First-principles data

AlGa2NAs2 in Imm2, orthorhombic
functional: LDA
frequency of the lowest Γ-point optical mode (negative values denote imaginary frequencies): 63.53 1/cm

ordered CdSe0.6Te0.4 in R3m, rhombohedral
functional: PET-OMAD-S (machine-learned potential)
lattice thermal conductivity at 300 K, averaged over x, y and z: 3.492 W/m·K
basal-plane (⊥ c) lattice thermal conductivity at T = 300 K: 3.594 W/m·K
isotopically pure lattice thermal conductivity κ_pure at 300 K, averaged over x, y and z: 3.535 W/m·K